First-principles data

At the PBEsol level, AgCuLiS2 (I-4m2) shows a density of 5.171 g/cm³, a nearest-neighbor distance averaged over all atoms of 2.440 Å, a lattice constant a of 3.638 Å, a c-axis lattice parameter of 11.77 Å and an average of the 4 shortest interatomic distances from the Cu site of 2.302 Å.
According to vdW-DF-cx, CoNi3 (Cmmm) ((001) plane strained biaxially by +2%, remaining dimensions unchanged) has a DOS near EF (about ±0.2 eV) of 1.434 states/eV per atom, an avg. Fermi velocity vF of 2.373 10⁵ m/s, a spin polarization near EF of -77.78 % and a maximum site-projected spin moment of 1.685 μB. When unstrained CoNi3 (Fm-3m) is measured, the ordered moment is 1.9 μB (for Co, neutron diffraction).
At the GFN1-xTB (tight binding) level, As2Ga4PSb (R3m) ((0001) biaxial strain, ε = +3%) shows an E(ε) − E(0) of 15.40 meV/atom and a mean in-plane stress (negative in compression) of 3.155 GPa.
According to MACE-MPA-0 (machine-learned potential), LaLiO7P2 (I-4m2) has a C44 of 53.60 GPa, a Hill-averaged Poisson ratio of 0.252, a speed of sound (longitudinal, polycrystalline) of 7.212 km s⁻¹, a speed of sound (shear waves, polycrystal) of 4.151 km s⁻¹ and a Debye temperature from elastic constants of 619.1 K.
At the PBE level, NOTa (C2/m) (remark: doubtful: it includes the strain energy of another functional's geometry) shows a formation energy of -1.9 eV per atom.
At the GFN1-xTB (tight binding) level, Ni4GeSi3 (P21) (remark: doubtful: it relaxed to a cell whose proportions differ from the given one's by over 8%) shows a minimum optical phonon frequency ω_min at the Γ point (imaginary modes negative) of 72.07 cm⁻¹.
According to PET-OMAD-S (machine-learned potential), ordered In0.25Ga0.75Sb (Pmm2) has a mean atomic volume of 30 Å^3/atom.
According to EAM (force field), Al3CuPtTi (Amm2) (under an applied pressure of 6 GPa) (remark: doubtful: it relaxed to a cell whose proportions differ from the given one's by over 8%) has a mean atomic volume of 15 Å^3/atom.
According to PBE, CdS2Se2Zn3 (P3m1) ((0001) biaxial strain, ε = -3.6%) has a mean atomic volume of 22 Å^3/atom.
At the PBE0 level, O5SbTa (I4mm) shows a calculated smallest direct gap of 4.373 eV.
At the HSE06@PBE level, AlBi3O6 (R3) shows a calculated smallest direct gap of 3.588 eV.
According to PBEsol, GeNiPt (Pm) (under uniaxial strain of -1% in the [001] direction) has a mean atomic volume of 14 Å^3/atom.
At the PBE level, WMo (Cmmm) (-2% biaxial strain in the (010) plane) shows a longest W–neighbour distance in the first coordination sphere of 2.764 Å and a strain component in the direction normal to (010) of 1.797 %.
According to SevenNet-0 (machine-learned potential), Mg6SnZn (P4/mmm) has a C44 of 6.32 GPa, a Hill-averaged Poisson ratio of 0.407, a speed of sound (longitudinal, polycrystalline) of 4.015 km s⁻¹, a speed of sound (shear waves, polycrystal) of 1.589 km s⁻¹ and a Debye temperature from elastic constants of 192.4 K.
At the AM05 level, MgCoO2 (Pmmm) (+2% biaxial strain in the (100) plane) (remark: doubtful) shows a DOS near EF (about ±0.4 eV) of 0.701 states/eV per atom.
According to r2SCAN+SOC, AlGa6N7 (C2/m) (remark: doubtful: it includes the strain energy of another functional's geometry) has a formation energy of -0.3 eV per atom.